Simulation summary

Q: What does WC give for Ba2TiSbS6 (P-3m1) (remark: doubtful: it includes the strain energy of another functional's geometry)?
A: The heat of formation is -1.3 eV/atom.

Q: What does PW91 give for Mg<sub>4</sub>CdO<sub>5</sub> (I4/mmm) (remark: doubtful: it includes the strain energy of another functional's geometry)?
A: The heat of formation is -2.4 eV/atom.

Task: estimate the rVV10 result for AlB<sub>2</sub>As<sub>3</sub> (P3m1).
Answer: volumetric mass density 4.226 g/cm³, ⟨d<sub>NN</sub>⟩ 2.214 angstrom, lattice parameter along the a axis 3.409 angstrom, lattice parameter c 21.34 angstrom and mean first-shell distance ⟨R⟩ for the As site 2.287 angstrom

Task: estimate the DFT (PBEsol) result for Sb<sub>3</sub>AsSe<sub>3</sub> (R3m).
Answer: cell volume per atom 29 Å³/atom

Task: estimate the SevenNet-l3i5 (machine-learned potential) result for SnGe<sub>3</sub>Si<sub>2</sub>N<sub>8</sub> (Pm) (remark: without LO-TO splitting).
Answer: highest phonon wavenumber at q = 0 (without LO–TO splitting) 912 cm^-1

Task: estimate the MACE-MPA-0 (machine-learned potential) result for SrTi<sub>2</sub>ZrO<sub>6</sub> (P4/mmm) (at 4 gigapascals).
Answer: cell volume per atom 12 Å³/atom

Task: estimate the DFT-LDA result for Cu<sub>2</sub>P<sub>2</sub>Se<sub>7</sub> (C2/m).
Answer: density of states N(E) averaged over approximately E<sub>F</sub> ± 0.4 eV 0.657 states/eV per atom

Task: estimate the EAM (force field) result for dhcp Pd (P63/mmc).
Answer: lowest zone-center optical phonon frequency (negative if imaginary) 58.88 cm^-1